compound	symmetry	system	functional	remark	surface energy [J m-2]
Al<sub>2</sub>Cu<sub>3</sub>Au<sub>2</sub>	#12	(001) slab, thickness t = 18.9 Å	r²SCAN	-	1.23
ZnCu<sub>2</sub>Zr	#225	(110) slab, thickness t = 8.7 Å	HSE	doubtful: it includes the strain energy of another functional's geometry	1.78